Calculated properties

| Compound | Space group | Case | measured | Theory | Remark | Result |
|---|---|---|---|---|---|---|
| BeCd4S2Te3 | Cm | - | - | DFT-PBEsol | - | average volume per atom 27.8 Å3/atom |
| zinc-blende BeSe | F-43m | Co substituting for Be, 1 in 16 | - | PET-OMat-S (machine-learned potential) | - | substitutional energy 1.94 eV |
| orthorhombic CoIr | Pnma, No. 62 | (100) slab, 9.1 Å film | - | PBEsol+DMFT | - | largest local d moment surviving at long times in the paramagnet 0.947 Bohr magnetons; largest instantaneous d-shell magnetic moment 1.698 Bohr magnetons; mass enhancement factor 1.884 |
| Pd2Te2SeS | P21 | (100) surface, 12.2 Å film | - | DFT (LDA) | - | DOS within ~0.2 eV of EF 0.441 states/eV per atom |
| hexagonal Ni3SrSi2 | P6_3/mmc, No. 194 | Ni_Si (q = 0) center, 36-atom cell, from the pure elements | - | MACE-MPA-0 (machine-learned potential) | - | E_form 2.00 eV |
| orthorhombic AlRu6Ti5 | Immm, No. 71 | V_Ti (q = 0) center (site 1 of 3), 24-atom cell | - | MS-PBEl | - | DOS within ~0.4 eV of EF 0.578 states/eV per atom |
| YB6 | Pm-3m | In substituting for Y, 1 in 8 | - | DFT-PBEsol | - | substitutional energy 4.00 eV |
| Rh9Co2Zn | P4/mmm | - | - | DFT-r2SCAN | - | lattice constant a 3.765 angstrom; c 11.32 angstrom |
| orthorhombic Sn2Pb4S2Te3Se | Amm2, No. 38 | - | - | DFT-PBEsol | doubtful: the gap is so narrow that the bands may be inverted | orientationally averaged effective hole mass (harmonic average) 0.133 m₀ |
| orthorhombic SnNi2Sb | Pmmn, No. 59 | Al_Sb center, 1 in 8 | - | DFT-r2SCAN | - | DOS within ~0.4 eV of EF 0.460 states/eV per atom |
| trigonal InNiRbCl6 | P312, No. 149 | (11-20) slab, 9.5 Å film | - | DFT-HSE06 | - | maximum local spin moment 1.708 Bohr magnetons |
| MoO2Cl2 | - | two-dimensional crystal | - | DFT-HSE06 | - | EA 5.64 eV |
| orthorhombic VCa2O4 | Pbam, No. 55 | (010) slab, 9.2 Å film | - | DFT-HSE06 | - | mean nearest-neighbor separation 2.008 angstrom; distance between the top and bottom atomic planes of the slab 7.902 angstrom; separation of the closest pair of atoms 1.797 angstrom |
| monoclinic CuRbO2 | C2/c, No. 15 | (100) slab, 15.9 Å film | - | DFT-PBEsol | - | calculated smallest valence-to-conduction band gap at the same k-point 0.635 eV |
| triclinic Cu5Pt4Ge | P-1, No. 2 | - | - | DFT-PBEsol | - | DOS within ~0.2 eV of EF 0.321 states/eV per atom; Voigt–Reuss–Hill shear modulus 65.32 GPa; E_VRH 177.7 GPa; Poisson's ratio from the Hill-averaged bulk and shear moduli 0.360; polycrystalline longitudinal elastic wave velocity vl 4.498 km/s; transverse elastic wave velocity in the polycrystal 2.103 km/s |
| monoclinic Ca2SiO4 | C2/c, No. 15 | (001) slab, 14.9 Å film | - | DFT-PBEsol | - | VBM depth below vacuum 6.59 eV |
| monoclinic VHfO4 | P2_1/c, No. 14 | - | - | DFT-PBEsol | - | polycrystalline longitudinal elastic wave velocity vl 6.006 km/s; transverse elastic wave velocity in the polycrystal 2.531 km/s; θD from elastic constants 392.3 K |
| rhombohedral Ga6PAs5 | R3, No. 146 | P_As (q = 0) center (site 1 of 3), 24-atom cell, from the pure elements | - | DFT (LDA) | doubtful: it includes the strain energy of another functional's geometry | E_form -0.08 eV |
| orthorhombic W3TiN4 | Imm2, No. 44 | (100) slab, 5.7 Å film | - | DFT-r2SCAN | - | vacuum work function 4.54 eV |
| Rh4Ni | I4/mmm | - | - | HSE12s | - | DOS within ~0.2 eV of EF 0.766 states/eV per atom |
| Bi2Te3-type In2Te3 | - | Ge_In center, 1 in 14 | - | DFT (LDA) | - | DOS within ~0.4 eV of EF 0.410 states/eV per atom |
| orthorhombic SrGeOSe2 | P2_12_12_1, No. 19 | Ca_Sr center, 1 in 8 | - | DFT-HSE06 | - | substitutional energy 0.36 eV |
| monoclinic CrAgO3F | C2/m, No. 12 | two-dimensional crystal, 2 layers | - | HSE06+D3 | - | mean nearest-neighbor separation 1.724 angstrom; geometric thickness (center to center of the outermost atoms) 12.03 angstrom; average layer-to-layer distance 4.950 angstrom |
| orthorhombic AuBa2Se | Pmmn, No. 59 | - | - | PET-OMat-S (machine-learned potential) | - | formation enthalpy -1.31 eV atom⁻¹ |
| MnFe | P-6m2 | Mo substituting for Fe, 1 in 18 | - | DFT-r2SCAN | - | lattice constant a 2.461 angstrom; c 3.922 angstrom; mean distance between the dopant and its 12 nearest neighbours 2.503 angstrom; ΔV/V (per-atom volumes) 1.752 % |
| monoclinic CuPbF4 | C2/m, No. 12 | (010) slab, 5.7 Å film | - | LDA+U | doubtful: the cells may differ in a second way, such as a distortion that only some of them made, so their differences needn't come from the stated change | VBM depth below vacuum 7.61 eV |
| BiGaO3 | Pnma | (001) surface, 10.8 Å film | - | N12-SX | doubtful: the cells may differ in a second way, such as a distortion that only some of them made, so their differences needn't come from the stated change | VBM depth below vacuum 5.36 eV |
| monoclinic Zn3Pd | C2/m, No. 12 | N_i (q = 0) center, 32-atom cell, Pd-rich | - | PET-MAD-S 1.6 (machine-learned potential) | - | E_form 1.56 eV |
| Heusler AlCo2Ti | - | - | a = 5.846 Å (L21 Heusler, polycrystal, X-ray Debye-Scherrer) | DFT-r2SCAN | - | lattice constant a 5.798 angstrom |
| ZrGeO4 | I41/a | (101) surface, 4.4 Å film | - | TASK | - | EA 2.52 eV |
| orthorhombic AgLaSrS2Te | Cmcm, No. 63 | Bi_Te center, 16.7% Bi | - | DFT-r2SCAN | doubtful: the k-mesh, or the interpolation on it, may be too coarse | total magnetic moment per cell 0.333 Bohr magnetons; maximum local spin moment 0.094 Bohr magnetons |
| cubic FeBaO3 | - | - | - | DFT-r2SCAN | doubtful | spin polarization near the Fermi level 35.07 % |